{"compound": "an O vacancy with added NH near the interface of amorphous Al2O3 on amorphous InGaZnO4", "system": "5.1 Å into the amorphous Al2O3 from interface 1", "method": "HSE06", "remark": "one site in one model; shallow levels aren't counted", "stable defect charge at E_F − E_V = 0, with E_V that of a-InGaZnO4 [e]": 2, "q at E_F = E_CBM of amorphous InGaZnO4 [e]": 0.00}